{"formula": "RbKMgCl₄", "sg": "I4mm", "xc": "r2SCAN", "remark": "without LO-TO splitting", "ω_max(Γ) [1/cm]": 291}
{"formula": "Sc₃Co₂Ni", "sg": "P4/mmm", "xc": "r2SCAN", "cell length a [Å]": 3.154, "c [Å]": 9.386, "calculated density [g/cc]": 5.540, "average nearest-neighbour interatomic distance [Å]": 2.710, "average distance between Ni and its 14 nearest neighbours [Å]": 2.907}
{"formula": "Ga₅Al₃As₈", "sg": "P3m1", "xc": "PBEsol", "ΔH_f [eV per atom]": -0.4}
{"formula": "CuAlS₂", "sg": "P6₃/mmc", "case": "-1.2% strain applied along the [112̄0] axis", "xc": "PBEsol", "lowest optical phonon frequency at Γ (imaginary shown as negative) [1/cm]": 21.82, "average electronic part of the relative permittivity": 7.140, "directionally averaged long-wavelength refractive index": 2.672, "lab value": "unstrained CuAlS2 (chalcopyrite, I-42d): refractive index = 2.4"}
{"formula": "YLaAl4", "sg": "F-43m", "xc": "HSE06", "remark": "without LO-TO splitting", "ω_max(Γ) [1/cm]": 354}
{"formula": "Ca₆SnO₈", "sg": "Fm3̄m", "xc": "rigid-ion Morse (force field)", "remark": "without LO-TO splitting", "ω_max(Γ) [1/cm]": 668}
{"formula": "In₃BP₃As", "sg": "R3m", "xc": "SevenNet-0 (machine-learned potential)", "B_0 [GPa]": 57}
{"formula": "Ti₂Mo₂S₅Te₃", "sg": "P3m1", "case": "+1.5% strain applied along the [11̄00] axis", "xc": "rVV10", "lowest optical phonon frequency at Γ (imaginary shown as negative) [1/cm]": 13.51}
{"formula": "Ge₃Si₅", "sg": "R3m", "xc": "r2SCAN", "ΔH_f [eV per atom]": 0.0}
{"formula": "Ti4CuAg", "sg": "Cmmm", "xc": "PBEsol", "lowest optical phonon frequency at Γ (imaginary shown as negative) [1/cm]": 105.5}
{"formula": "YScAlN₃", "sg": "P3m1", "case": "+1.6% strain applied along the [11̄00] axis", "xc": "rev-vdW-DF2", "volume [Å3/atom]": 11}
{"formula": "Co2NiAl", "sg": "P4/mmm", "case": "-1% uniaxial strain along [110]", "xc": "PET-OMat-S (machine-learned potential)", "volume [Å3/atom]": 11}
{"formula": "Ba2ScSbO6", "sg": "Fm-3m", "case": "+0.75% biaxial strain in the (001) plane", "xc": "AM05", "average electronic part of the relative permittivity": 4.550, "directionally averaged long-wavelength refractive index": 2.133, "birefringence (n_e − n_o)": 0.003}
{"formula": "In₂Ga₂AsSb₃", "sg": "Pm", "xc": "PET-OMat-S (machine-learned potential)", "Debye temperature (elastic) [K]": 216.2}
{"formula": "Ti₂Rh", "sg": "I4/mmm", "case": "-2% strain applied along the [001] axis", "xc": "PET-MAD-S 1.6 (machine-learned potential)", "volume [Å3/atom]": 15}
{"formula": "beta-Ga₂O₃", "sg": "C2/m", "case": "-4.5% (001) biaxial strain", "xc": "optB88-vdW", "calculated band gap [eV]": 2.5, "lab value": "unstrained Ga2O3 (C2/m): band gap = 4.7 eV (approximate value)"}